formula, space group, system, theory, result
MnFePdNi₅, "Amm2, #38", -, DFT-PBE, heat of formation -0.10 eV atom⁻¹
Mg₂Pt₃O₈, "R3̄m, #166", "(0001) face, 9.7-Å-thick slab", DFT-PBE, ionisation energy 7.01 eV
zinc-blende mercury(II) sulfide, -, "(1 1 0) face, 18.7-Å-thick slab", DFT-HSE06, electron affinity (EA) 5.02 eV
boron nitride (BN), "F4̄3m, #216", "(1 1 0) face, 14.0-Å-thick slab", HSE06@PBE, ionisation energy 7.60 eV
ordered Si₀.₅Ge₀.₂₅Sn₀.₂₅, "P3m1, #156", "(112̄0) face, 4.1-Å-thick slab passivated with hydrogen", AM05, electron affinity (EA) 2.73 eV
YSc₂InN₄, "I4/mmm, #139", "(1 0 0) face, 7.0-Å-thick slab", DFT-r2SCAN, average nearest-neighbor distance ⟨d_NN⟩ 2.267 Å; height difference between the highest and lowest nuclei in the film 4.726 Å; shortest interatomic contact 2.215 Å
CrB-type HfNi, -, "(0 0 1) face, 6.1-Å-thick slab", DFT-PBE, average nearest-neighbor distance ⟨d_NN⟩ 2.572 Å; height difference between the highest and lowest nuclei in the film 3.911 Å; shortest interatomic contact 2.557 Å
HfTi₂N₃, "P3̄m1, #164", "neutral Ti vacancy, 24-atom cell, chemical potentials of the pure elements", DFT-PBEsol, E_f 3.69 eV